First-principles data

[HSE06 + SOC] Pt5AlP (P4/mmm), holes: Seebeck coefficient (1e+18 cm⁻³ doping, 900 K) = 1 uV/K, Seebeck coefficient (1e+19 cm⁻³ doping, 900 K) = 1 uV/K, Seebeck coefficient (1e+20 cm⁻³ doping, 900 K) = 2 uV/K, Seebeck coefficient (1e+21 cm⁻³ doping, 900 K) = 11 uV/K
[HSE06 + SOC] trigonal TlAs2O6 (P-31m, no. 162), hole carriers: Seebeck coefficient (1e+18 cm⁻³ doping, 900 K) = 779 uV/K, Seebeck coefficient (1e+19 cm⁻³ doping, 900 K) = 581 uV/K, Seebeck coefficient (1e+20 cm⁻³ doping, 900 K) = 382 uV/K, Seebeck coefficient (1e+21 cm⁻³ doping, 900 K) = 181 uV/K
[r2SCAN + SOC] tetragonal Al2S3 (dialuminum trisulfide) (I4_1/amd, no. 141), hole carriers: Seebeck coefficient (1e+18 cm⁻³ doping, 900 K) = 701 uV/K, Seebeck coefficient (1e+19 cm⁻³ doping, 900 K) = 503 uV/K, Seebeck coefficient (1e+20 cm⁻³ doping, 900 K) = 303 uV/K, Seebeck coefficient (1e+21 cm⁻³ doping, 900 K) = 92 uV/K
[HSE06 + SOC] 4H-stannic selenide (P6_3mc, no. 186), hole carriers: Seebeck coefficient (1e+18 cm⁻³ doping, 900 K) = 245 uV/K, Seebeck coefficient (1e+19 cm⁻³ doping, 900 K) = 575 uV/K, Seebeck coefficient (1e+20 cm⁻³ doping, 900 K) = 388 uV/K, Seebeck coefficient (1e+21 cm⁻³ doping, 900 K) = 208 uV/K